DFT results

Formula  Symmetry  Case  Method  Average lattice thermal conductivity at 300 K from the Boltzmann transport equation with a machine-learned potential [W/m·K]  Highest principal lattice thermal conductivity at 300 K from the Peierls–Boltzmann equation with a machine-learned force field [W/m·K]  Lattice thermal conductivity along the least conductive direction at 300 K (BTE, machine-learned potential) [W/m·K]  Ratio of κ$_{L}$ along the most conductive direction to that along the least conductive at 300 K (Boltzmann transport, ML interatomic potential)  Average isotopically pure lattice thermal conductivity at 300 K (BTE, machine-learning potential) [W/m·K]  Phonon ⟨Γ/ω⟩ at 300 K (MLIP, BTE) [%]
CaBi$_{2}$Te$_{4}$  R$\bar{3}$m  temperature: 300  Boltzmann equation in PET-MAD, on a structure that the potential relaxed and DFT didn't  1.85  2.45  0.64  3.85  1.86  1.96